* reduced-density amorphous InGaZnO4 (ρ = 4.75 g cm⁻³), nearest metal to an H on metal at an O vacancy holding one H (charge -1; with two electrons trapped on metals): LAK ΔSCF on r2SCAN geometries (remark: not checked against measurements; a learned potential made the glass; some sites may ionize in a larger cell; most sites are probably less stable than at charge +1) 1-sigma scatter of the Zn 2p core-electron binding energy shift (ΔCEBE) across 4 sites where the atom concerned is zinc 0.47 eV